| formula | symmetry | system | method | remark | result | expt. |
|---|---|---|---|---|---|---|
| 3R-TaS2 | R3m | - | rev-vdW-DF2 | - | computed band gap E_g 0.0 eV | - |
| Sr2CaCu2 | P4/mbm | - | r²SCAN | - | electronic DOS in a window of about ±0.4 eV centered on the Fermi energy 0.623 states/eV per atom | - |
| Ir2Ti | Cmmm | - | r²SCAN | - | atomic volume 15 Å³ per atom | - |
| Ga4In3PAs6 | R3m | neutral antisite Ga on the In sublattice (Ga_In) (site 1 of 3), 42-atom cell, μ_i = μ_i(pure element) | LDA | doubtful: it includes the strain energy of another functional's geometry | E_f -0.3 eV | - |
| Nb5Ta4Ti (110) | P4/mmm | film thickness 9.3 Å | r²SCAN+SOC | doubtful: it includes the strain energy of another functional's geometry | surface energy per unit area 2.3 J/m² | - |
| InRh2Ta2 | I4/mmm | - | r²SCAN | - | E_form -0.5 eV atom⁻¹ | - |
| Zn5MgO6 | P2 | neutral O vacancy (V_O) (next to 4 Zn), 24-atom cell, μ_i = μ_i(pure element) | r²SCAN | - | E_f 4.2 eV | - |
| La2PbI2 | R-3m | sheet, 1 layer | HSEsol | - | computed lowest direct bandgap 0.788 eV | - |
| TeSe2 | C2 | freestanding sheet, 2 monolayers | rVV10 | - | computed lowest direct bandgap 1.291 eV | - |
| NbPtGe | Pnma | (001) surface, 11.2 Å film | PET-OMat-S (machine-learned potential) | - | surface energy per unit area 1.7 J/m² | - |
| Pt3CaP | I4mm | - | r²SCAN+SOC | - | E_form -0.9 eV atom⁻¹ | - |
| PtV7 | I4/mmm | - | MACE-MPA-0 (machine-learned potential) | - | atomic volume 14 Å³ per atom | - |
| Ta4SrO11 | P6_322 | - | HSE | doubtful: it includes the strain energy of another functional's geometry | E_form -3.1 eV atom⁻¹ | - |
| InV4C2Sb | P-6m2 | - | GGA-PBEsol | - | lowest q = 0 optical phonon frequency ν_opt (minus sign if imaginary) 74.78 cm-1 | - |
| tricopper nitride | Pm-3m | - | HSE | - | computed band gap E_g 0.9 eV | band gap 1.75 eV |
| monoclinic lanthanum orthotantalate | P2_1/c | Eu incorporated on the La sublattice (Eu_La), 1/4 substitution | PBE0-1/3 | doubtful | computed largest energy gap near the Fermi level 5.805 eV | - |